DFT results

[HSE06 hybrid DFT] La3RuIn, thin film exposing the (10-10) face, ~13 Å thick, indexed on the ordered crystal's axes, outermost La replaced by Lu: calculated band gap = 0.0 eV
[HISS] Pd8Cu in I4/mmm: calculated band gap = 0.0 eV
[DFT (PBEsol)] Al (aluminum), thin film exposing the (001) face, around 12 angstroms thick, outermost aluminum swapped out for nickel: calculated band gap = 0.0 eV
[HISS] L21 GdPd2In(110) surface, film 4.8 angstroms in thickness: calculated band gap = 0.0 eV
[HISS] Hf4ZrCo5(101) surface in P4/mmm, film 9.2 angstroms in thickness: calculated band gap = 0.0 eV
[HSE06+D3] CuAsF5 in C2/c (remark: not the ground state): calculated band gap = 4.1 eV
[HISS] PdSn, (110) film, about 10 Å thick, with Ge for the outermost Sn: calculated band gap = 0.0 eV
[HSE06+D3(BJ)] CuSbSeTe in C2/m: calculated band gap = 0.8 eV
[DFT (PBEsol)] In2PAs(110) surface in P4/mmm, film 13.9 angstroms in thickness: calculated band gap = 0.0 eV
[HSE06 hybrid DFT] W2Pt3Pd(110) surface in Pmm2, film 6.8 angstroms in thickness: calculated band gap = 0.0 eV
[r2SCAN+rVV10] Ge3AsO4F3 in R3: calculated band gap = 4.3 eV
[HSE06 hybrid DFT] In2SbAsS6Se2 in P1: calculated band gap = 2.8 eV
[HSE12s+SOC] LaSc2Al3 in P4/mmm: calculated band gap = 0.0 eV
[HSE06 hybrid DFT] CsRbAg6Se4 in Cm: calculated band gap = 0.9 eV
[HSEsol] Y3Zn2Ga, thin film exposing the (110) face, slab thickness of about 8 Å: calculated band gap = 0.0 eV
[r2SCAN meta-GGA] Y5InAl4 in P4/mmm, (110) surface, 5.1 Å film: calculated band gap = 0.0 eV
[DFT (PBEsol)] Mg5In2Sn2, thin film exposing the (001) face, film thickness ~12 Å, plane indexed on the ordered lattice: calculated band gap = 0.0 eV
[GW (G0W0@PBEsol)] Al4P3As(11-20) surface in P3m1, film 5.8 angstroms in thickness: calculated band gap = 2.5 eV
[DFT-LDA] ScInAl in P-6m2: calculated band gap = 0.0 eV
[r2SCAN meta-GGA] HgCd3Te4 in Cm: calculated band gap = 0.5 eV [experiment: Cd0.75Hg0.25Te (alloy, F-43m): optical gap 1.15 eV (film, electrodeposited as x = 0.72, annealed at 300 C with Hg loss, optical absorption)]
[HSE06 hybrid DFT] AgNiO2 (silver nickelate) in C2/m, (100) face, film 15.6 angstroms in thickness: calculated band gap = 1.1 eV
[r2SCAN meta-GGA] YbNi2Si2 in Fmmm (remark: 4f levels left out): calculated band gap = 0.0 eV
[HSE06 hybrid DFT] K2HgCl4 in C2/m: calculated band gap = 3.8 eV
[r2SCAN meta-GGA] MgZn3W4O16 in C2: calculated band gap = 3.4 eV